Simulation summary

At the LDA level, barium sulfide (BaS2) (space group Immm, orthorhombic) shows a theoretical min. direct gap of 1.207 eV. At the r2SCAN level, RbAuSeSO8 (space group P1, triclinic) (remark: doubtful: two programs disagree under PBEsol) shows a lattice parameter b of 5.149 Å. According to PBEsol, anatase (TiO2) (+1.5% uniaxial strain parallel to [100]) has a lowest Γ-point phonon frequency excluding acoustic modes (imaginary reported as negative) of 109.0 cm^-1, a mean clamped-ion dielectric constant of 6.676 and a long-wavelength refractive index n∞ averaged over polarisation directions of 2.584. When unstrained TiO2 (anatase, I41/amd) is measured, the electronic permittivity is 6.25 (single crystal, from square of refractive index) and the refractive index is 2.55 (powder). According to evGW@r2SCAN, potassium silver hafnium selenide (KAg3HfSe4) (space group P-43m, cubic) has a theoretical min. direct gap of 3.162 eV. At the HSE06 level, Au2In2TeSe3 (space group P1, triclinic) (remark: doubtful: it includes the strain energy of another functional's geometry) shows a mixing energy relative to AuInTe2 and AuInSe2 in the P1 structure of 0.559 meV atom⁻¹. At the PBEsol level, W2Ti4C5Si (space group P3m1) shows a mean atomic volume of 11.1 Å³ per atom. According to PBEsol, BaMg2O3 (space group Immm) has a formation energy from the elements of -2.68 eV atom⁻¹. At the HSE06+D3(BJ) level, SiTe2F5 (space group C2/m, monoclinic) shows an average DOS within approximately ±0.2 eV of the Fermi level of 0.135 states/eV per atom. At the r2SCAN+D3(BJ)-ATM level, Mg2ZrO4 (space group C2/m) shows an electron effective mass m* of 0.83 m0. According to PET-MAD-S 1.6 (machine-learned potential), Ta2W2Mo intermetallic (space group C2/m, monoclinic) has a formation energy from the elements of -0.08 eV atom⁻¹. According to r2SCAN, Cd5Se3Te2 (space group R3m, rhombohedral) (-0.75% uniaxial strain parallel to [0001]) has a lowest Γ-point phonon frequency excluding acoustic modes (imaginary reported as negative) of 21.13 cm^-1. At the r2SCAN level, scandium indium lead iodide (ScInPbI6) (space group P312, trigonal) shows a hole effective mass mh* harmonically averaged over directions of 1.352 m0.